a free-standing (010) film of 6 cation layers cut from polar orthorhombic (Pca21) Hf0.5Zr0.5O2, polar axis c, Hf and Zr in alternate planes, with 3 H2O taken up on each face per 27 Å² cell by one-shot HSE06 on r2SCAN+rVV10 orbitals and geometries (remark: this method missed its lab check; some molecules are loosely bound and turn easily; sensitive to the arrangement of H; the k-mesh can miss a band edge) -> ionisation energy (from the bulk band edge, face with the higher vacuum level) 7.16 eV, ionisation energy (from the bulk band edge, face with the lower vacuum level) 7.10 eV
a free-standing (101) film of 5 cation layers cut from tetragonal (P42/nmc) HfO2, indexed on a 3.6 × 3.6 × 5.2 Å cell, with 4 × (O added as a peroxide) on each face per 45 Å² cell by one-shot HSE06 on r2SCAN+rVV10 orbitals and geometries (remark: not checked against measurements; it may have no barrier to the lower form; only metastable; the k-mesh can miss a band edge) -> ionisation energy (mean of both faces) 8.62 eV, electron affinity (mean of both faces) 3.53 eV